Computed values

Al2SeS, atomically thin sheet
functional: DFT-PBE
remark: doubtful
electron affinity: 3.94 eV

WMoO6, atomically thin sheet, strained +0.75% along both in-plane axes
functional: DFT-PBE
remark: doubtful
electron affinity: 6.68 eV

chromium triiodide (CrI3), atomically thin sheet
functional: HSEsol
electron affinity: 4.24 eV

Ga2TeSe, atomically thin sheet, strained +1% along both in-plane axes
functional: hybrid DFT (HSE06)
remark: doubtful
electron affinity: 4.22 eV

ZnHgBr4, atomically thin sheet, strained +2.4% along both in-plane axes
functional: SCAN
electron affinity: 4.97 eV

W2Se3S, atomically thin sheet, strained +1% along both in-plane axes
functional: DFT-PBE
remark: doubtful
electron affinity: 3.94 eV

indium monoselenide (InSe), atomically thin sheet, strained +1.5% along both in-plane axes
functional: DFT-PBEsol
electron affinity: 4.54 eV

WMoS4, atomically thin sheet, uniaxial strain of +3% in the sheet plane, transverse to the shortest primitive vector, no Poisson relaxation
functional: DFT (LDA)
electron affinity: 4.47 eV

SnGeTe2, atomically thin sheet, strained +1% along both in-plane axes
functional: DFT (LDA)
remark: doubtful
electron affinity: 3.46 eV

HfSeTe, sheet, +1.2% biaxial strain in its plane
functional: HSE03
electron affinity: 4.67 eV

tin diselenide (SnSe2), atomically thin sheet, strained +1.5% along both in-plane axes
functional: hybrid DFT (HSE06)
electron affinity: 5.11 eV

WSeTe, sheet, +1.2% biaxial strain in its plane
functional: DFT-PBEsol
electron affinity: 3.60 eV